First-principles data

The recoil ejection of O from the surface of chlorinated monoclinic HfO2(-111) with 2.3 terminal Cl per nm² and 6.9 bridging Cl per nm² (kick 50° from the outward normal at a random open azimuth to the O atom, which has 3 O-Hf bonds to the surface and lies 2.20 Å below the highest atom, 1.31 nm² cell at 0 K, one trajectory after a recoil of 14.02 eV) was studied in r2SCAN molecular dynamics (remark: may be off, as the trajectory didn't conserve energy well), where its change in potential energy ΔU at t = 6.41 fs equals 2.36 eV, its change in potential energy ΔU at t = 12.99 fs equals 6.08 eV, its change in potential energy ΔU at t = 22.59 fs equals 8.86 eV, its change in potential energy ΔU at t = 36 fs equals 9.58 eV, its change in potential energy ΔU at t = 49.25 fs equals 10.50 eV and its change in potential energy ΔU at t = 69.83 fs equals 10.57 eV. Within r2SCAN molecular dynamics, one impact of a neutral 25 eV Br atom on Br-terminated Si(100)-(2×1) (one Br per dimer atom) (incident along the normal, on a line that passes 0.93 Å from Br 2.1 Å above the top and 0.70 Å from Si at the top, slab at 0 K, depths below the host's highest atom, negative above it) (remark: one trajectory, not a mean) is found to have a change in potential energy ΔU at t = 577.8 fs of 9.18 eV and a change in potential energy ΔU at t = 661.8 fs of 8.09 eV. The recoil ejection of SiO2 from the surface of 2×1 reconstructed Si0.5Ge0.5(100) surface, each dimer atom bearing one H, with O added at a density of 3.3 per square nanometre (kick along the outward normal to the group SiO2 as a whole with ligands that it shared with its neighbours, which has 1 Si-Ge, 1 Si-O and 2 O-Si bonds to the surface and whose Si lies 2.69 Å below the highest atom, 1.22 nm² cell at 0 K, one trajectory after a recoil of 16.15 eV) was studied in r2SCAN molecular dynamics, where its change in potential energy ΔU at t = 83.02 fs equals 8.13 eV, its change in potential energy ΔU at t = 100.85 fs equals 8.67 eV, its change in potential energy ΔU at t = 123.35 fs equals 10.77 eV and its change in potential energy ΔU at t = 157.85 fs equals 10.94 eV.